At the optB88-vdW//rev-vdW-DF2 level, the reaction Mo(CH3)Cl4* → MoCl4* + CH3* on Mo(321) (remark: the same calculation in rev-vdW-DF2 missed its lab check; only an estimate, as no saddle converged) shows an activation barrier relative to the adsorbed reactant of 0.31 eV.
At the optB88-vdW//rev-vdW-DF2 level, the decomposition of surface-bound CCHCHO to surface-bound CCHCO and hydrogen adatom on Co(0001) (remark: the same calculation in rev-vdW-DF2 missed its lab check) shows an activation barrier relative to the adsorbed reactant of 0.64 eV.
According to r2SCAN+rVV10//rev-vdW-DF2, the decomposition of surface-bound WBr5 to surface-bound WBr4 and bromine adatom on W(110) (remark: the same calculation in rev-vdW-DF2 missed its lab check; it probably has a faster way to split; further bonds break past the saddle) has an activation barrier relative to the adsorbed reactant of 0.02 eV and an apparent activation barrier, referenced to the gas-phase reactant of -6.73 eV.
At the RPBE//rev-vdW-DF2 level, the reaction Al(C2H5)2(EtCp)* → Al(C2H5)(EtCp)* + C2H5* on Al/Co-terminated CoAl(110) shows an activation barrier relative to the adsorbed reactant of 0.04 eV and an apparent activation barrier, referenced to the gas-phase reactant of -0.53 eV.
According to optB88-vdW//rev-vdW-DF2, the reaction NH3* → NH2* + H* on Co/Si-terminated CoSi2(110) (remark: the same calculation in rev-vdW-DF2 missed its lab check) has an activation barrier relative to the adsorbed reactant of 1.10 eV and an apparent activation barrier, referenced to the gas-phase reactant of 0.05 eV.
At the RPBE//rev-vdW-DF2 level, the reaction C2* → 2 C* on Si-terminated TiSi(210) (axes b < c < a) (remark: the surface itself rearranges; only an estimate, as no saddle converged) shows an activation barrier relative to the adsorbed reactant of 1.62 eV.
At the optB88-vdW//rev-vdW-DF2 level, the decomposition of surface-bound CH3CH2CH2 to surface-bound CH3CHCH2 and hydrogen adatom on Ru(0001) (remark: the same calculation in rev-vdW-DF2 missed its lab check) shows an activation barrier relative to the adsorbed reactant of 0.19 eV.
According to r2SCAN+rVV10//rev-vdW-DF2, dissociation of adsorbed SiHCl2 into SiHCl* and Cl* on Si-terminated Mo5Si3(110) (remark: the same calculation in rev-vdW-DF2 missed its lab check) has an activation barrier relative to the adsorbed reactant of 0.96 eV.
According to RPBE//rev-vdW-DF2, dissociation of adsorbed SiHF into SiF* and H* on Si-terminated TaSi2(10-12) (remark: the surface itself rearranges) has an activation barrier relative to the adsorbed reactant of 0.06 eV.
At the optB88-vdW//rev-vdW-DF2 level, the reaction SiFI* → SiF* + I* on Si-terminated hexagonal MoSi2(10-11) (remark: the same calculation in rev-vdW-DF2 missed its lab check; the surface itself rearranges) shows an activation barrier relative to the adsorbed reactant of 0.38 eV.
According to RPBE//rev-vdW-DF2, the reaction cyclo[C(CHC)CCCHCH]* → cyclo[CCCCHCH]* + CHC* on Al-terminated RuAl(100) has an activation barrier relative to the adsorbed reactant of 1.69 eV.
At the r2SCAN+rVV10//rev-vdW-DF2 level, the reaction SiH2N(C(CH3)(NCH(CH3)2))(CH(CH3)2)* → iPr-amd* + SiH2* on Si-terminated NiSi2(111) (iPr-amd: N,N'-diisopropylacetamidinate) (remark: the same calculation in rev-vdW-DF2 missed its lab check) shows an activation barrier relative to the adsorbed reactant of 0.84 eV.